delafossite CuInO2, point defect Ru(Cu), 1 in every 7 substituted / HSE06 / substitution energy 2.37 eV
Sr3Fe3Si2NbO14 in P321, Al substituting for Si, 1 in 6 / r²SCAN (remark: not the ground state) / substitution energy 2.14 eV
trigonal ordered Cs0.5Rb0.5CdSb in P-3m1, trigonal, point defect Ge(Sb), 1 in every 8 substituted / r2SCAN+D3(BJ) (remark: doubtful: it includes the strain energy of another functional's geometry) / substitution energy 1.56 eV
Zr5Ge4 in P63/mcm, Ta substituting for Zr (7-fold site), 1 in 20 / HSE06 (remark: doubtful: it includes the strain energy of another functional's geometry) / substitution energy 1.11 eV
tetragonal LaPd4Se2 in P4_2/mnm, tetragonal, point defect Cl(Se), 1 in every 8 substituted / TM (remark: doubtful: it includes the strain energy of another functional's geometry) / substitution energy 1.11 eV
monoclinic Hf4Zr3C2N5 in Cm, monoclinic, point defect P(C) (next to 3 Hf and 3 Zr), 1 in every 6 substituted / r²SCAN / substitution energy 1.26 eV
monoclinic BaWO4 in P2_1/m, monoclinic, point defect Se(O) (site 2 of 3), 1 in every 16 substituted / HSE06 (remark: doubtful: it includes the strain energy of another functional's geometry) / substitution energy 3.14 eV
Ti3Pt in Pm-3n, Lu substituting for Pt, 1 in 8 / SevenNet-0 (machine-learned potential) / substitution energy 4.11 eV
V in Im-3m, Lu substituting for V, 1 in 32 / rMS-RPBEl (remark: doubtful: it includes the strain energy of another functional's geometry) / substitution energy 2.10 eV
monoclinic Bi3GaO6 in P2_1/c, monoclinic, point defect F(O) (site 2 of 3), 1 in every 24 substituted / PBEsol / substitution energy -0.57 eV
monoclinic Hg2Mo2O7 in P2/c, monoclinic, point defect Cd(Hg), 1 in every 8 substituted / r2SCAN+SOC (remark: doubtful: it includes the strain energy of another functional's geometry) / substitution energy -0.80 eV
trigonal Mg3ZrCu8 in P3m1, trigonal, point defect Zn(Cu) (site 1 of 4), 1 in every 24 substituted / SevenNet-l3i5 (machine-learned potential) / substitution energy -0.28 eV